Crystal  Space group  System  Theory  Surface energy [J/m²]
Cs2CaZnBr6(110) surface  Fm-3m, no. 225  11.8 Å film  PBE  0.20